formula  space group  system  functional  semilocal ionisation energy [eV]  semilocal electron affinity [eV]
CrGeO5  P4/n  (001) surface  r2SCAN+rVV10  8.34  7.25